orthorhombic Cu$_2$GeS$_2$Se (space group Imm2, No. 44), (010) surface, 22.4-Å-thick slab / HISS / ionization potential: 5.54 eV